According to HSE06+SOC, positive charge carriers (holes) in costibite cobalt antimony sulfide in Pmn2₁ has a Seebeck coefficient at 300 K (doping 1e+18 per cm³) of 458 μV/K, a Seebeck coefficient at 300 K (doping 1e+19 per cm³) of 266 μV/K, a Seebeck coefficient at 300 K (doping 1e+20 per cm³) of 106 μV/K and a Seebeck coefficient at 300 K (doping 1e+21 per cm³) of 25 μV/K.
At the DFT-r2SCAN level, orthorhombic Sc₂SbSe in Pmmn shows a plasma energy of 3.3 eV, a root mean square Fermi speed of 0.47 ×10⁶ m/s, a states of both spins at Fermi level of 0.43 per eV per atom, an electron phonon coupling lambda of 0.21, a transport electron phonon coupling of 0.24 and a phonon energy below which half of the transport coupling lies of 24 meV.